1. GeSi2O6 (space group C2), neutral O vacancy (VO) (site 2 of 3), periodic cell with 36 atoms: PBEsol+D3(BJ) theoretical widest DOS gap near the Fermi level EF 4.409 eV, theoretical HOMO-LUMO gap 4.409 eV
2. orthorhombic Ag3Sn(100) surface, 9.6 Å thick film: r²SCAN surface energy 0.67 J m-2
3. orthorhombic platinum monogermanide(100) surface, 8.6 Å thick film: GGA-PBE DOS within ~0.2 eV of EF 0.455 states/eV per atom
4. Ba2SnO4 (dibarium stannate) (space group I4/mmm), (001) surface, 20.2 Å thick film: rigid-ion Morse (force field) surface energy 0.62 J m-2
5. LiNiO2 (lithium nickelate) (space group I41/amd), Ge on the Ni site (GeNi), doped with 25% germanium: GGA-PBE unit cell dimension a 4.043 Å, lattice parameter c 8.435 Å, average distance from the dopant site to its 6 nearest neighbors 1.935 Å, change in average atomic volume 3.007 %
6. KC (space group Immm), (100) surface, 4.7 Å film: HSE03 electron affinity 0.88 eV
7. Ba3TaTi2O9 (space group P-3m1), N on the O site (NO) (next to 2 Ti), 1 in every 18 substituted: GGA-PBE unit cell dimension a 5.746 Å, lattice parameter c 7.052 Å, average distance from the dopant site to its 2 nearest neighbors 1.901 Å, change in average atomic volume 0.620 %
8. Fe4Ni (space group C2/m): GGA-PBEsol smallest interatomic separation 2.411 Å
9. Ba2PdO3 (space group Immm), (100) surface, 9.7 Å film: GGA-PBE nearest-neighbor distance averaged over all atoms 2.208 Å, extent of the slab's atomic coordinates along the surface normal 7.692 Å, smallest interatomic separation 2.067 Å
10. Bi2Te2Se (space group P2/m): MACE-MPA-0+D3(BJ) (machine-learned potential) cell volume per atom 32.3 Å³/atom
11. V2MnFe (space group P4/mmm): r²SCAN (remark: doubtful) theoretical bandgap 0.00 eV
12. Bi4Se4IBr3 (space group Pm): r²SCAN direction-averaged hole mass mh (harmonic mean) 1.200 m₀
13. SeS (space group P2), Sb substituting for S (next to 1 S and 1 Se), 8.33% Sb: PBE+D3(BJ) theoretical widest DOS gap near the Fermi level EF 0.582 eV, theoretical HOMO-LUMO gap 0.000 eV
14. HfSnS2Se2 (space group Pm), sheet, 1 layer: HSE theoretical bandgap 0.22 eV
15. ZrTiO4 (zirconium titanate) (space group Pmn21), (100) surface, 3.9 Å thick film: HSE electron affinity 2.77 eV
16. HfPI (space group P3m1): PBE+D3(BJ) static dielectric constant ε0 18.3